DFT results

r²SCAN+SOC gives Al$_{2}$La$_{3}$Mg (space group P$\bar{3}$m1, No. 164) a density of states within about 0.4 eV of the Fermi level of 0.689 states/eV per atom.
PET-MAD-S 1.6 (machine-learned potential) gives Mg2YAs2 (space group P-3m1) a lowest optical phonon at the zone centre (negative if imaginary) of 123.0 cm⁻¹.
MS-B86bl predicts that a (11$\bar{2}$0) slab of AlPtSr$_{2}$ (space group R3m, No. 160) (8.7 Å film) (remark: doubtful) has a density of states within about 0.2 eV of the Fermi level of 0.769 states/eV per atom.
PET-OMat-S+D3(BJ) (machine-learned potential) predicts that CoAgCl$_{3}$ (space group Cmc2$_{1}$, No. 36) (remark: not the ground state; without LO-TO splitting) has a highest zone-center phonon of 323 cm-1.